Calculations on BaCaAs2 in P-6m2 with r²SCAN yield a heat of formation of -1.30 eV per atom.